First-principles data

HSE06 gives a carbon atom occupying an oxygen lattice site neighboring a niobium atom occupying a zirconium lattice site in monoclinic ZrO2 (#14) (charge -2, spin 1/2, on the O site with 4 Zr at a mean 2.21 Å, about C1 symmetry, nucleus: O with 2 Zr at 2.03 to 2.12 Å and 1 Nb at 2.11 Å, 2.11 Å from the atom with the most spin) a smallest-magnitude principal value of the ¹⁷O hyperfine tensor of -0.36 MHz, a ¹⁷O HFC principal value A_ii (second largest in magnitude) of 5.41 MHz, a ¹⁷O principal hyperfine coupling constant (largest in magnitude) of 5.85 MHz and a core-polarization contribution to the ¹⁷O isotropic hyperfine coupling constant of -0.03 MHz.

PBEsol on r2SCAN geometries predicts that sodium at an interstitial site in Ta5N6 (#193) (remark: not checked against measurements) has a solution energy of Na relative to bulk Na of 0.51 eV.